Simulation summary

crystal & space group & theory & result \\
\hline
Ca2HfTiO6 & R3 & r2SCAN meta-GGA & crystal density 5.23 g/cm^3; cohesion energy 6.73 eV/atom \\
SrIrSi4 & Pmma & DFT (PBEsol) & crystal density 6.14 g/cm^3; formation energy with respect to competing phases 245 meV/atom; N(E$_F$) 0.37 per eV per atom \\
Pt$_2$SnY & No. 194 & r2SCAN meta-GGA & crystal density 12.31 g/cm^3; formation energy with respect to competing phases -32 meV/atom; cohesion energy 5.77 eV/atom; N(E$_F$) 0.44 per eV per atom \\
AgBiO2 & R-3m & r2SCAN+rVV10 & crystal density 7.99 g/cm^3; formation energy with respect to competing phases 122 meV/atom; cohesion energy 3.64 eV/atom \\
BiCu15MgZn8Ge7S32 & P-4 & r2SCAN meta-GGA & crystal density 4.42 g/cm^3; formation energy with respect to competing phases 29 meV/atom; cohesion energy 3.63 eV/atom \\
CGe$_3$Y$_5$ & No. 193 & r2SCAN meta-GGA & crystal density 5.52 g/cm^3; formation energy with respect to competing phases 34 meV/atom; cohesion energy 5.29 eV/atom; N(E$_F$) 0.70 per eV per atom \\
AlO$_6$TaW & No. 65 & r2SCAN+rVV10 & crystal density 8.57 g/cm^3; formation energy with respect to competing phases 73 meV/atom; cohesion energy 6.99 eV/atom \\
InGa2Se3 & P-31m & vdW-DF3-opt2 & crystal density 5.12 g/cm^3; formation energy with respect to competing phases 17 meV/atom \\